Calculated properties

r2SCAN predicts that a Nb-on-Hf substitution (Nb_{Hf}) in HfTiC2 in R-3m (25% Nb) has a density of states within about 0.4 eV of the Fermi level of 0.167 states/eV per atom.

LDA gives GaAl5N3As3 in P3m1 a density of states within about 0.4 eV of the Fermi level of 0.088 states/eV per atom.

rev-vdW-DF2 gives LiAg3 in Pm-3m a density of states within about 0.4 eV of the Fermi level of 0.296 states/eV per atom.

LDA gives a W-on-Mo substitution (W_{Mo}) in TiMoSi4 in F222 (1 in 6) a density of states within about 0.4 eV of the Fermi level of 0.373 states/eV per atom.

GFN1-xTB (tight binding) gives a Nb-on-W substitution (Nb_{W}) (site 3 of 3) in TaW3S4Se4 in P3m1 (1 in 9) a density of states within about 0.4 eV of the Fermi level of 0.409 states/eV per atom.

PBEsol gives a neutral W-site vacancy (V_{W}) (site 1 of 2) in WN in P63/mmc (32-atom cell) a density of states within about 0.4 eV of the Fermi level of 0.331 states/eV per atom.

PBEsol predicts that MnCoAl2 in P4/mmm has a density of states within about 0.4 eV of the Fermi level of 0.737 states/eV per atom, a spin polarisation near the Fermi level of -52.98 % and a largest spin moment on one atom of 1.675 μB.

PBE predicts that Al substituting for Zn in ZnGePAs in R3m (1 in 7) has a density of states within about 0.4 eV of the Fermi level of 0.237 states/eV per atom.

r2SCAN gives a N-on-O substitution (N_{O}) (site 4 of 4) in Pt2PbO4 in P-1 (6.25% N) a density of states within about 0.4 eV of the Fermi level of 0.308 states/eV per atom.

LDA predicts that a B-on-C substitution (B_{C}) in HfZrC2 in R-3m (1 in 14) has a density of states within about 0.4 eV of the Fermi level of 0.175 states/eV per atom.

PBEsol predicts that a neutral C-site vacancy (V_{C}) (next to 3 Hf and 3 Zr) in Hf2Zr2C3N in R-3m (32-atom cell) has a density of states within about 0.4 eV of the Fermi level of 0.216 states/eV per atom.

r2SCAN gives Ba2SnNbO6 in P4/mmm (remark: doubtful) a density of states within about 0.4 eV of the Fermi level of 0.154 states/eV per atom.

rev-vdW-DF2 gives the neutral Cu interstitial (Cu_{i}) in TaMoSe3Te in P3m1 (24-atom cell) a density of states within about 0.4 eV of the Fermi level of 0.433 states/eV per atom.

optB88-vdW gives HfPt2SeS4Te in Cm (remark: doubtful) a density of states within about 0.4 eV of the Fermi level of 0.191 states/eV per atom.

PW91 gives Au substituting for Ni in HfNi2Si2 in I4/mmm (1 in 10) a density of states within about 0.4 eV of the Fermi level of 0.488 states/eV per atom.

AM05 gives TiNbC2 in P2/m a density of states within about 0.4 eV of the Fermi level of 0.308 states/eV per atom.